r2SCAN + T-matrix and Boltzmann transport predicts that Y_Si in 4H-SiC (polytype 4H, cubic (k) Si site, charge state -1, N_def = 1E20 cm^-3, temperature 300 K, RTA solution, carrier scattering of phonons omitted) (remark: this method missed its lab check on dopants that give free carriers; the defect's scattering is probably a little low) has a phonon frequency at 50% thermal conductivity accumulation of 2.6 THz and a MFP below which phonons contribute 50% of the lattice thermal conductivity of 960 nm.